{"formula": "Pt₂SnVSe₆", "sg": "Pm", "xc": "r2SCAN+rVV10", "remark": "the magnetic order is undecided", "net spin moment [μ_B/atom]": 0.14}
{"formula": "Cu₂NbO₄F", "sg": "P2₁/c", "xc": "r2SCAN", "crystal density [g/cm^3]": 5.59, "energy relative to the most stable decomposition products [meV atom⁻¹]": 116, "E_coh [eV per atom]": 5.13}
{"formula": "YScS₃", "sg": "Pnma", "xc": "r2SCAN", "net spin moment [μ_B/atom]": 0.00}
{"formula": "Cr₃SnS₈", "sg": "R-3m", "xc": "r2SCAN", "heat of formation [eV per atom]": -0.65}
{"formula": "BiGaO3", "sg": "Pmc21", "case": "(110) surface", "xc": "r2SCAN", "ionisation energy [eV]": 6.81}
{"formula": "Ga₂GeSb", "sg": "Cm", "xc": "r2SCAN+rVV10", "crystal density [g/cm^3]": 5.50, "energy relative to the most stable decomposition products [meV atom⁻¹]": 69, "E_coh [eV per atom]": 3.26, "density of states at the Fermi energy [per eV per atom]": 0.20}
{"formula": "RbCd₂MnO₄(OH)₄", "sg": "P-1", "xc": "r2SCAN", "crystal density [g/cm^3]": 3.97, "energy relative to the most stable decomposition products [meV atom⁻¹]": 47, "E_coh [eV per atom]": 3.66}
{"formula": "cubic antiperovskite Ca₃PN", "xc": "r2SCAN", "modulus of rigidity (G) [GPa]": 58, "Young's modulus (Y) [GPa]": 136}
{"formula": "GaSnSe₂", "sg": "P3m1", "xc": "rev-vdW-DF2", "average volume per atom [Å³/atom]": 28.3}
{"formula": "HfMn₃Co₄(100) slab", "sg": "Im-3m", "xc": "r2SCAN", "γ_surf [J/m^2]": 2.28}
{"formula": "Zr₂CuSi", "sg": "Pmc2₁", "xc": "r2SCAN", "heat of formation [eV per atom]": -0.61}
{"formula": "ThHf₂Fe₉(10-11) slab", "sg": "P6₃/mmc", "xc": "r2SCAN", "γ_surf [J/m^2]": 2.33}
{"formula": "SnPO₃Cl₃", "sg": "P-1", "case": "reaction: cathode_Li", "xc": "the RPA on a reaction (on r2SCAN's orbitals, with some energies from r2SCAN)", "remark": "from its rivals", "RPA-calculated mean Li half-cell voltage on discharge to 1.5 V [V]": 2.84}
{"formula": "YAu3O3", "sg": "I4132", "xc": "r2SCAN", "crystal density [g/cm^3]": 8.60, "energy relative to the most stable decomposition products [meV atom⁻¹]": 310, "E_coh [eV per atom]": 4.45}
{"formula": "AlTi₃N₅", "sg": "I-4m2", "xc": "r2SCAN", "calculated band-gap energy [eV]": 0.00}
{"formula": "MgMnTa₂Se₆", "sg": "P1", "xc": "r2SCAN+rVV10", "heat of formation [eV per atom]": -1.00}
{"formula": "Y5B2", "sg": "Cmmm", "xc": "r2SCAN", "heat of formation [eV per atom]": -0.24}
{"formula": "Ag₄NiTe₄", "sg": "P2₁/m", "xc": "r2SCAN+rVV10", "average volume per atom [Å³/atom]": 22.4}
{"formula": "Te₂S", "sg": "Pm", "xc": "r2SCAN+rVV10", "crystal density [g/cm^3]": 5.12, "E_coh [eV per atom]": 2.64}
{"formula": "Ag₂FeGaTe₄", "sg": "P-4m2", "xc": "HSE06", "calculated min. direct gap [eV]": 0.79, "calculated SOC-corrected band gap [eV]": 0.78}
{"formula": "SrNiAg", "sg": "Cmcm", "xc": "r2SCAN", "crystal density [g/cm^3]": 6.14, "energy relative to the most stable decomposition products [meV atom⁻¹]": 210, "E_coh [eV per atom]": 3.09, "density of states at the Fermi energy [per eV per atom]": 0.52}
{"formula": "K2Nd2Sb2O", "sg": "I4/mmm", "xc": "PBEsol", "modulus of rigidity (G) [GPa]": 20, "Young's modulus (Y) [GPa]": 49}
{"formula": "Sm₂Cu₃O₆", "sg": "C2/m", "xc": "r2SCAN+U", "remark": "4f levels left out", "calculated band-gap energy [eV]": 1.23}
{"formula": "Fe₂PdS₄", "sg": "P2₁/c", "xc": "r2SCAN+rVV10", "crystal density [g/cm^3]": 4.01, "energy relative to the most stable decomposition products [meV atom⁻¹]": 112, "E_coh [eV per atom]": 4.22}